{"compound": "Ti2GeO6", "space_group": "C2", "method": "vdW-DF2", "modulus of rigidity (Hill average) [GPa]": 13.17, "isotropic Young's modulus in the Voigt–Reuss–Hill (VRH) scheme [GPa]": 32.11, "Poisson's ratio (Voigt–Reuss–Hill average)": 0.219, "longitudinal acoustic velocity (polycrystalline average) [km/s]": 3.588, "transverse wave speed cT in a polycrystalline solid [km/s]": 2.153}
{"compound": "ZrSeTe", "space_group": "P63mc", "system": "cell parameters taken from MoSeTe", "method": "rVV10", "calculated band-gap energy [eV]": 0.00}